crystal & symmetry & theory & remark & ΔE$_{f}$ [eV/atom] \\
\hline
ordered Al$_{0.5}$Ga$_{0.5}$As & Pm & RPBE+D3 & doubtful: it includes the strain energy of another functional's geometry & -0.41 \\